DFT results

TiTa2V5C4 (P3m1), -1.5% biaxial strain in the (0001) plane; MACE-MPA-0 (machine-learned potential); energy relative to the unstrained cell 7.054 meV/atom; mean in-plane stress, positive in tension -6.441 GPa
Ba2SrTi3O9 (P4/mmm, no. 123), +0.5% uniaxial deformation along [001]; DFT (PBE); energy relative to the unstrained cell 0.242 meV/atom; uniaxial stress, positive in tension 1.162 GPa
TaVTe8 (P422), +1.2% biaxial strain in the (110) plane; SevenNet-l3i5 (machine-learned potential); energy relative to the unstrained cell 1.025 meV/atom; mean in-plane stress, positive in tension 0.417 GPa
BaCu2SnSe4 (Ama2), -0.8% biaxial strain in the (100) plane; DFT (PBE); energy relative to the unstrained cell 0.624 meV/atom
Na2TaNbO6 (R3, no. 146), biaxially strained by +1.5% in the (0001) plane, cell otherwise fixed; DFT (PBE); energy relative to the unstrained cell 5.335 meV/atom; mean in-plane stress, positive in tension 4.173 GPa
rhombohedral Sb (R-3m, no. 166), +2.4% uniaxial deformation along [0001]; SCAN; energy relative to the unstrained cell 2.385 meV/atom; uniaxial stress, positive in tension 1.098 GPa
SnGeSi2O8 (Pm, no. 6), +2% (010) biaxial strain; DFT (PBE); energy relative to the unstrained cell 8.148 meV/atom; mean in-plane stress, positive in tension 6.737 GPa
Hf2ZrAl (Pmm2, no. 25), +0.8% (010) biaxial strain; PET-MAD-S 1.6 (machine-learned potential); energy relative to the unstrained cell 1.704 meV/atom; mean in-plane stress, positive in tension 1.462 GPa